Simulation summary

DFT-PBEsol gives orthorhombic Mo1 Pt3 [Pmmn] (+0.8% biaxial strain in the (100) plane) (remark: without LO-TO splitting) a highest-frequency Γ mode without LO–TO splitting of 203 cm-1. r²SCAN+D3(BJ) predicts that triclinic Al3 Ga1 O4 [P1] (-1.2% uniaxial strain along [001]) has a computed smallest valence-to-conduction band gap at the same k-point of 3.097 eV. HISS gives rhombohedral H2 Hf1 Se1 [R3m] a V/N of 11.9 Å3/atom. PET-OMAD-S (machine-learned potential) predicts that trigonal Al1 B2 N3 [P3m1] (+2% biaxial strain in the (11-20) plane) has a strain energy per atom of 12.16 meV per atom and a ⟨σ∥⟩ (tension positive) of 12.71 GPa. DFT-r2SCAN predicts that orthorhombic Al4 Ga1 P5 [Imm2] (remark: without LO-TO splitting) has a highest-frequency Γ mode without LO–TO splitting of 455 cm-1. DFT-r2SCAN gives tetragonal K1 Rb1 S1 [P4_2/mmc] an E_f of -1.23 eV atom⁻¹. DFT-PBEsol predicts that rhombohedral Li1 Nb1 O6 Te1 [R3] has a directionally averaged long-wavelength refractive index of 2.286 and a Δn (ne − no) of 0.053. DFT-HSE06 predicts that orthorhombic Br3 Na1 Sn1 [Cmc2_1] (+1.5% biaxial strain in the (010) plane) has a computed band gap of 2.98 eV.